Computed values

Crystal & System & Functional & Remark & Oxygen-17 quadrupolar coupling C_Q [MHz] \\
\hline
low-density amorphous structure of InGaZnO4 at 5.24 grams per cubic centimetre & O atom (bonded to 2 In and 1 Ga at 1.82 to 2.19 Å), undefected host, quenched structure no. 6 & HSE06 on r²SCAN geometries & such values missed their lab check; a learned potential made the glass & 3.71 \\